Q: What does r²SCAN give for ZrSnO4 [Cmmm] (temperature: 300, carriers: electrons, doping: 19)?
A: The P-wave modulus M as provided to AMSET is 340 GPa.

Task: estimate the strained cells' stresses (r2SCAN+rVV10) result for ordered CdTe0.2S0.8 [I-4m2].
Answer: P-wave modulus M as provided to AMSET 78 GPa

Task: estimate the strained cells' stresses (r2SCAN+rVV10) result for PbSnS2 [Pmc21].
Answer: P-wave modulus M as provided to AMSET 65 GPa

Q: What does strained cells' stresses (r2SCAN) give for Ga4GeSb2Se [I-4] (temperature: 600, bands: hse06, carriers: electrons, doping: 19)?
A: The P-wave modulus M as provided to AMSET is 103 GPa.

Task: estimate the strained cells' stresses (r2SCAN+rVV10) result for Zn3BeTe4 [P-43m].
Answer: P-wave modulus M as provided to AMSET 92 GPa

Task: estimate the strained cells' stresses (r2SCAN+rVV10) result for Cu2BeGeTe4 [I-4].
Answer: P-wave modulus M as provided to AMSET 101 GPa

Task: estimate the strained cells' stresses (r2SCAN+rVV10) result for ordered SrSe0.5S0.5 [R-3m].
Answer: P-wave modulus M as provided to AMSET 95 GPa

Task: estimate the strained cells' stresses (r2SCAN) result for Cu2ZnSiSe2S2 [Pc] (temperature: 600, bands: hse06, carriers: electrons, doping: 19).
Answer: P-wave modulus M as provided to AMSET 124 GPa

Q: What does strained cells' stresses (r2SCAN) give for ordered CdTe0.8S0.2 [R3m]?
A: The P-wave modulus M as provided to AMSET is 62 GPa.

Q: What does strained cells' stresses (r2SCAN+rVV10) give for Al2TeS2 [I4_1md]?
A: The P-wave modulus M as provided to AMSET is 65 GPa.

Q: What does strained cells' stresses (r2SCAN+rVV10) give for chalcopyrite lithium gallium ditelluride [I-42d]?
A: The P-wave modulus M as provided to AMSET is 51 GPa.

Task: estimate the strained cells' stresses (r2SCAN) result for Ba2InTaO6 [Fm-3m].
Answer: P-wave modulus M as provided to AMSET 279 GPa

Q: What does strained cells' stresses (r2SCAN+D4) give for rhombohedral Sb2Te3 [R-3m]?
A: The P-wave modulus M as provided to AMSET is 53 GPa.

Q: What does strained cells' stresses (r2SCAN) give for defect chalcopyrite cadmium gallium sulfide?
A: The P-wave modulus M as provided to AMSET is 74 GPa.

Q: What does strained cells' stresses (r2SCAN) give for CuBe2GaTe4 [I-4] (temperature: 600, bands: hse06, carriers: holes, doping: 19)?
A: The P-wave modulus M as provided to AMSET is 104 GPa.

Task: estimate the strained cells' stresses (r2SCAN) result for Zn2VN3 [Cmc2_1].
Answer: P-wave modulus M as provided to AMSET 260 GPa

Q: What does strained cells' stresses (r2SCAN) give for CuZn2GaS4 [I-42m]?
A: The P-wave modulus M as provided to AMSET is 132 GPa.

Q: What does strained cells' stresses (r2SCAN) give for Mg2NbN3 [C2/c]?
A: The P-wave modulus M as provided to AMSET is 257 GPa.

Task: estimate the r²SCAN result for BiAlTeO6 [P312] (temperature: 900, carriers: electrons, doping: 19).
Answer: P-wave modulus M as provided to AMSET 259 GPa

Task: estimate the strained cells' stresses (r2SCAN) result for chalcopyrite BeGeAs2.
Answer: P-wave modulus M as provided to AMSET 152 GPa

Q: What does strained cells' stresses (r2SCAN+rVV10) give for sulvanite-type Cu3TaSe4 [P-43m]?
A: The P-wave modulus M as provided to AMSET is 76 GPa.

Q: What does strained cells' stresses (r2SCAN+rVV10) give for ordered MgSe0.5S0.5 [P-4m2]?
A: The P-wave modulus M as provided to AMSET is 81 GPa.

Task: estimate the strained cells' stresses (r2SCAN) result for Zn5SeS4 [I-4m2].
Answer: P-wave modulus M as provided to AMSET 122 GPa

Task: estimate the strained cells' stresses (r2SCAN+rVV10) result for AlAs (aluminium arsenide).
Answer: P-wave modulus M as provided to AMSET 137 GPa

Task: estimate the strained cells' stresses (r2SCAN+U) result for Mg2Ni3O8 [C2/m].
Answer: P-wave modulus M as provided to AMSET 244 GPa

Task: estimate the strained cells' stresses (r2SCAN) result for BaMg2S3 [Immm].
Answer: P-wave modulus M as provided to AMSET 103 GPa

Q: What does strained cells' stresses (r2SCAN) give for LaHfSbO6 [P312]?
A: The P-wave modulus M as provided to AMSET is 217 GPa.

Q: What does strained cells' stresses (r2SCAN+rVV10) give for ordered Ge0.5Si0.5S2 [I-4]?
A: The P-wave modulus M as provided to AMSET is 56 GPa.

Task: estimate the r²SCAN result for Cu2CdSiTe2Se2 [Fmm2] (temperature: 600, carriers: electrons, doping: 19).
Answer: P-wave modulus M as provided to AMSET 91 GPa

Q: What does strained cells' stresses (r2SCAN+rVV10) give for BiAl2Se4 [P4/nnc]?
A: The P-wave modulus M as provided to AMSET is 54 GPa.

Task: estimate the strained cells' stresses (r2SCAN+rVV10) result for chalcopyrite zinc silicon diarsenide.
Answer: P-wave modulus M as provided to AMSET 145 GPa

Q: What does strained cells' stresses (r2SCAN+rVV10) give for ordered InSe0.75S0.25 [P6_3mc]?
A: The P-wave modulus M as provided to AMSET is 50 GPa.